DFT results

crystal & symmetry & system & method & remark & result \\
\hline
RbVOCl$_4$ & C2 & - & r2SCAN meta-GGA & doubtful & CBM effective mass 3.36 m_0 \\
PbSiO$_3$ & Pm-3m & - & r2SCAN meta-GGA & - & frequency of the lowest Γ-point optical mode (negative values denote imaginary frequencies) 121.7 cm^-1 \\
CsIO$_3$ & R3m & - & r2SCAN+D4 & - & static ε$_r$ 6.3 \\
VMoF6 & R-3 & - & HSE06 hybrid DFT & - & magnetic moment 0.62 μ_B/atom \\
Ga2At3 & I41/amd & +1.5% biaxial strain in the (110) plane & DFT (PBEsol) & doubtful & density of electronic states g(E) within roughly 0.2 eV on either side of the Fermi level 0.131 states/eV per atom \\
In$_3$GaTeSe$_2$S & Pm & - & r2SCAN meta-GGA & - & calculated density 5.525 g/cm³; mean nearest-neighbour distance 2.582 Å; lattice parameter along the a axis 4.934 Å; b 4.096 Å; c-axis lattice parameter 10.88 Å; conventional unit-cell parameter β 91.15 ° \\
PbCu2O3 & Cmmm & - & MACE-MPA-0 (machine-learned potential) & without LO-TO splitting & highest Γ-point phonon frequency 501 cm^-1 \\
CuGeAsTe & R3m & - & SevenNet-0 (machine-learned potential) & - & frequency of the lowest Γ-point optical mode (negative values denote imaginary frequencies) 29.76 cm^-1 \\